## tetragonal ordered Ta0.5Nb0.5 in P4/nmm, (111) surface
r²SCAN results
work function Φ: 4.0 eV

## Ba5Zr4O12 in I4/mmm, (001) surface
r²SCAN results
work function Φ: 1.8 eV

## rhombohedral AlPt8Pd4Ni in R-3m, (0001) surface
r²SCAN results
work function Φ: 5.1 eV

## tetragonal RuSc3Br4 in I4/m, (100) surface
r2SCAN+rVV10 results
work function Φ: 4.3 eV

## LaBi2Se in Cmcm, (010) surface
rev-vdW-DF2 results
work function Φ: 4.6 eV

## PdSn2 in Cmce, (201) surface
r²SCAN results
work function Φ: 4.4 eV

## tetragonal Ga5CoSc in P4/mmm, (112) surface, NSP calculation
r²SCAN results
work function Φ: 4.5 eV

## tetragonal AlMnFe2 in I4/mmm, (110) surface
r²SCAN results
work function Φ: 4.3 eV

## TiTaAl2 in I4/mmm, (100) surface
GGA-PBEsol results
work function Φ: 4.2 eV

## hexagonal Ga3Tl2Hf10C6 in P-6m2, (0001) surface
r²SCAN results
work function Φ: 4.4 eV

## tetragonal Ga6CoBa in P4/mmm, (101) surface
r²SCAN results
work function Φ: 3.0 eV

## trigonal In3Ni in P-3m1, (11-20) surface, NSP calculation
RPBE results
work function Φ: 4.0 eV

## cubic Pd6Y2B in Fm-3m, (110) surface
r²SCAN results
work function Φ: 4.3 eV

## orthorhombic NiGe in Pnma, (011) surface, no spin
r²SCAN results
work function Φ: 4.7 eV

## monoclinic SnPdBa2 in P2_1/m, (001) surface
r²SCAN results
work function Φ: 1.7 eV

## hexagonal Nb2Hf3Si3 in P6_3/mcm, (10-11) surface
r²SCAN results
work function Φ: 3.7 eV